First-principles data

When the (001) surface of alpha-MoSi2 [I4/mmm] (3.9 Å film) is calculated with WC+SOC, the density of states within about 0.2 eV of the Fermi level is 1.133 states/eV per atom.

When N substituting for C (3-fold site) in TiAl3C3 [P63/mmc] (1 in 18) is calculated with PET-MAD-S 1.6 (machine-learned potential), the substitution energy is -1.33 eV.

When a neutral Zr vacancy in ZrNi2 [Fd-3m] (24-atom cell, Ni-rich) is calculated with DFT (PBE), the formation energy is -0.75 eV.

We ran WC on a (111) slab of fluorite-type cobalt disilicide [Fm-3m, cubic] (9.2 Å film) (remark: doubtful: it includes the strain energy of another functional's geometry) and found that its surface energy is 1.72 J/m2.

We ran DFT (PBEsol) on a neutral La(i) center in A-lanthanum oxide (30-atom cell, La-rich) and found that its formation energy is 4.74 eV.

When a Nb(Ta) center (4-fold site) in α-pentatantalum trisilicide [I4/mcm, tetragonal] (10% Nb) is calculated with r2SCAN meta-GGA, the density of states within about 0.4 eV of the Fermi level is 0.339 states/eV per atom.

We ran r2SCAN+rVV10 on Ti2CN [Cmmm, orthorhombic] and found that its density of states within about 0.4 eV of the Fermi level is 0.295 states/eV per atom.

We ran PBE+D3(BJ) on NbWS2Se2 [Pmm2, orthorhombic] and found that its formation energy is -0.88 eV/atom.

When Cd3CoSeS3 [Amm2, orthorhombic] is calculated with DFT (PBE), the theoretical band gap is 0.31 eV.

We ran DFT-LDA on TiNiGe [Pnma] and found that its volume is 13.0 Å³/atom.

We ran DFT (PBE) on Mg2ZnSTe2 [P3m1, trigonal] and found that its volume is 29.2 Å³/atom.

When a neutral V(In) center (3-fold site) in In2NAs [R3m, rhombohedral] (under -2% of biaxial strain in the (0001) plane (on the ordered crystal's own axes), 28-atom cell, from the pure elements) is calculated with PBE+D3 (remark: doubtful: it includes the strain energy of another functional's geometry), the formation energy is 2.27 eV.

We ran DFT (PBEsol) on a neutral As(Sn) center in NaCl-type tin arsenide (32-atom cell) and found that its mean outward shift of the defect site's first shell of neighbours is -0.080 Å and its largest shift of a host atom is 0.080 Å.

We ran r2SCAN meta-GGA on SnGe [P3m1, trigonal] and found that its volume is 29.1 Å³/atom.

We ran r2SCAN meta-GGA on the (100) surface of ZrTiSi2 [Pmn21] (7.5 Å film) (remark: doubtful: it includes the strain energy of another functional's geometry) and found that its surface energy is 1.90 J/m2.

We ran DFT (PBE) on a freestanding sheet of InAlSeTe and found that its lattice constant a is 4.059 Å, its mean distance to the nearest neighbour is 2.651 Å, its height between the outermost atoms is 5.255 Å and its mean distance from Al to its 4 nearest neighbours is 2.590 Å.